CH4 on W(110)
functional: detailed balance with unit sticking on rev-vdW-DF2
remark: this method missed its lab check on binding energies
desorption rate constant at 200 °C, log10(k/s⁻¹): 11.3
desorption rate constant at 300 °C, log10(k/s⁻¹): 11.3
desorption rate constant at 400 °C, log10(k/s⁻¹): 11.3

bare TiN(100), inhibitor layer of diethyl sulfide (bound by Et2S → C2H5S* + C2H5*), 1.78 nm² cell, 0.6 molecules per nm²
functional: r2SCAN+rVV10
work function (WF): 3.27 eV

an isolated pair of neutral C and Ru atoms, lowest electronic state found, head-on collision, by centre-of-mass energy
functional: scalar-relativistic LDA
remark: not checked against measurements
apsis of the collision at 1 eV: 1.184 Å
apsis of the collision at 3 eV: 1.156 Å
apsis of the collision at 10 eV: 1.084 Å
apsis of the collision at 30 eV: 0.965 Å
apsis of the collision at 100 eV: 0.789 Å
apsis of the collision at 300 eV: 0.604 Å

adsorbate-free C54-TiSi2(001) with respect to amorphous SiO2 with 4.1 surface OH groups/nm², initial uptake of bis(tert-butylimido)bis(dimethylamido)molybdenum with no inhibitor, 10 Pa precursor partial pressure
functional: transition-state theory on r2SCAN+rVV10 (no better than guessing on published processes)
remark: this method missed its lab check on sticking probabilities; first steps on ideal surfaces, not a film's selectivity; one patch of a glass that a learned potential made; the slab has a lower form; this approach missed its lab check on selectivity; uptake on SiO2 may be too high; uptake on TiSi2(001) may be too high
log10(rate on TiSi2(001) / rate on SiO2) at 150 °C: 0.0
log10(rate on TiSi2(001) / rate on SiO2) at 250 °C: 0.0
log10(rate on TiSi2(001) / rate on SiO2) at 350 °C: 0.0

interstitial O in amorphous In-Ga-Zn oxide (In:Ga:Zn = 3:1:2), charge -1, with O bonded to Ga at 1.84 Å, Zn at 1.95 Å, In at 2.15 Å
functional: r²SCAN
remark: a learned potential made the glass
Bader charge q_Bader of that O: -1.23 e

the gas-phase dissociation HO2 → OH + O, parent molecule: hydroperoxyl radical
functional: r2SCAN-D4//ωB97X-D3(BJ)
remark: not checked against measurements
BDE(0 K): 2.95 eV

polar orthorhombic (Pca21) HfO2 with Sc on 6.25% of the cation sites and compensating vacancies on 1.56% of the O sites, stress-free, one quasi-random Hf30Sc2O63 cell
functional: GGA-PBEsol
average clamped static dielectric constant: 22.1
long-axis (a) static dielectric constant, strain-clamped: 19.8
ε22^S (static): 23.9
static relative permittivity εr along the polar c-axis at constant strain: 22.7

Cl adatom on Al/Sc-terminated Al3Sc(111) at an initial N coverage of 12.1 nm⁻², supercell area of 1.16 nm²
functional: rev-vdW-DF2
remark: the surface itself rearranges; the layer rearranges into a lower form than its reference; the layer has a lower arrangement that the search missed; may include a further rebuilding of the surface
shortest Cl-Al distance (adsorbate Cl, surface Al): 2.38 Å

a free-standing (0001) film of 6 cation layers cut from wurtzite (P63mc) AlN, 2×2 cell, with 3 × (NH2⁻ added on the positive face and H⁺ added on the negative face) per 33 Å² cell
functional: r2SCAN on r2SCAN+rVV10 geometries
remark: not checked against measurements
surface energy σ (mean of both faces, relative to the crystal and free NH3 at 0 K): 0.58 J m⁻²
excess energy over bulk wurtzite (space group P63mc) and isolated NH3 at 0 K: 100.1 meV per cation
ΔE per surface charge pair added by NH3 uptake, vs. the bare slab (negative if favorable): -4.512 eV

sinoite (Si2N2O), vacancy–H complex (V(Si)–H(i)), charge -2, spin 1/2, about C1 symmetry, nucleus: N with 3 Si at 1.72 to 1.75 Å, 2.65 Å from the atom with the most spin
functional: HSE
spin-up minus spin-down p occupation in the atom's PAW sphere: 0.057 electrons

amorphous InGaZnO4 cooled from the melt at 3 K/ps, Zn atom (with a share of the trapped electrons; neighbours O at 1.96, 2.21 and 2.31 Å; nearest metal Zn at 2.53 Å; 1.57 Å from the defect) at an O vacancy holding one H (charge -1; as H on metal; the missing O was bonded to 2 Ga and 2 Zn; nearest metals Zn at 1.3 Å, Zn at 1.6 Å, Ga at 2.3 Å, In at 2.8 Å and Ga at 3.2 Å)
functional: r²SCAN
remark: a learned potential made the glass; it may ionize in a larger cell; metals trap two of the electrons, and in HSE06 such forms are almost never as stable as charge +1
ns(defect) − ns(no defect) within the same atom's sphere: 0.07

amorphous In2O3, O atom (bonded to 3 In at 2.01 to 2.12 Å), defect-free, quenched sample 4
functional: HSE06 on r2SCAN geometries
remark: such values missed their lab check; a learned potential made the glass
¹⁷O quadrupole coupling C_Q (eQV_zz/h): 4.31 MHz

a free-standing (001) film of 6 cation layers cut from polar orthorhombic (Pca21) HfO2, polar axis c, 1×2 cell, with 2 × (OH⁻ added on the positive face and H⁺ added on the negative face), doped with 2 La for Hf and 1 O vacancy per 52 Å² cell, dopants in the middle layers
functional: r2SCAN+rVV10
remark: not checked against measurements; the doped film is only metastable; sensitive to the arrangement of H; the k-mesh can miss a band edge
surface ionization energy at the positive end of the polarization: 6.56 eV
ionization energy of the negative polar surface: 7.02 eV
EA (positive polar face): 2.36 eV
EA (negative polar face): 2.82 eV
theoretical E_gap (counting any surface states): 4.20 eV

C2H4(ads) → 2 CH2(ads) on Mo3Si(110) with Si termination
functional: rev-vdW-DF2
remark: this method missed its lab check
activation energy from the adsorbed reactant: 0.91 eV
apparent activation energy relative to the gas-phase reactant: 0.10 eV

Hf(NEtMe)4 adsorbed on bare monoclinic HfO2(-111), molecularly adsorbed at 0.76 per nm²
functional: r2SCAN+rVV10
total Bader charge summed over the adsorbate atoms, net of nuclear charge: 0.09 e
vacuum level shift ΔE_vac due to adsorption: -0.63 eV

electron-induced ion-pair dissociation of gaseous CF2ICF2I into CF2I⁺ and CF2I⁻, parent molecule: tetrafluoro-1,2-diiodoethane
functional: r2SCAN-D4//ωB97X-D3(BJ)
remark: not checked against measurements
thermodynamic threshold (T = 0 K): 9.13 eV

Lu-doped polar orthorhombic ZrO2 (Pca2₁) with Lu on 18.8% of cation sites and charge-compensating vacancies on 4.69% of O sites, relaxed lattice parameters and positions (zero stress), one Zr26Lu6O61 SQS, no configurational averaging
functional: GGA-PBEsol
remark: not checked against measurements; the polar phase is strongly distorted
isotropic aggregate bulk modulus, (KV + KR)/2: 190 GPa
Hill-averaged shear modulus: 81 GPa

AlBrI adsorbed on Al-terminated γ-TiAl(110)
functional: RPBE//rev-vdW-DF2
remark: the same calculation in rev-vdW-DF2 missed its lab check
formation energy taking Al(s), HBr(g), HI(g) and H2(g) as the reference states: -3.02 eV

layer of adsorbed N(CH3)2 on the Si-terminated IrSi(011) slab (axes labelled so that b < a < c), supercell area of 1.57 nm²
functional: rev-vdW-DF2
Φ at 2.5 adsorbates per nm²: 4.15 eV
adsorbate Bader charge, averaged over the adlayer, at 2.5 adsorbates/nm²: -0.70 e
Φ at 3.2 adsorbates per nm²: 4.01 eV
adsorbate Bader charge, averaged over the adlayer, at 3.2 adsorbates/nm²: -0.71 e
Φ at 3.8 adsorbates per nm²: 3.96 eV
adsorbate Bader charge, averaged over the adlayer, at 3.8 adsorbates/nm²: -0.71 e

single gas-phase pair of neutral Sc and Sb atoms, lowest electronic state found, relative to the separated-atom limit
functional: scalar-relativistic r2SCAN
remark: not checked against measurements
interatomic potential at 0.6 Å: 1038.3 eV
interatomic potential at 0.7 Å: 607.6 eV
interatomic potential at 0.8 Å: 379.5 eV
interatomic potential at 0.9 Å: 249.4 eV
interatomic potential at 1 Å: 168.2 eV
interatomic potential at 1.1 Å: 114.2 eV

Si(NC4H8) → Si + NC4H8 (gas phase), ligand: pyrrolidino
functional: B2GP-PLYP-D3(BJ)//ωB97X-D3(BJ)
remark: not checked against measurements
BDE(0 K): 3.89 eV

Ge in place of one Al atom 4.4 Å below the Al/Ir-terminated IrAl(110) surface
functional: BEEF-vdW on rescaled rev-vdW-DF2 geometries
remark: the same calculation in rev-vdW-DF2 missed its lab check on pure metals
energy to replace one aluminum atom with germanium using the elemental solids as reservoirs: 2.14 eV

the aqueous cleavage of the Si-Si bond of Si(OSiH3)2(SiH3)-SiH3 (a cluster model of silicon under its native oxide) by F⁻, 3 further explicit waters, etchant at 1 mol/L, associative path
functional: ωB97M-V/SMD//B3LYP-D4
remark: this method missed its lab check; no saddle was found, so a constrained structure stands in for it
Gibbs free energy change at 25 °C from the separated reactants to transition state 1 (Si-F bond-forming step): 72.0 kJ/mol

(101) surface of α-cristobalite SiO2 with 4.9 Q³ silanols/nm², band of the symmetric C-H stretch of CH3 bonded to Si (2 modes per cell) at the reacting site after the step O-H* + SiMe2(NMe2)2 → O-SiMe2(NMe2)* + HNMe2, 1.6 nm² surface cell
functional: r2SCAN+rVV10
remark: the product may have lower forms
avg. bond length (stretching bonds): 1.094 Å
k∥ (Cartesian, interatomic, along the bond): 30.1 eV/Å²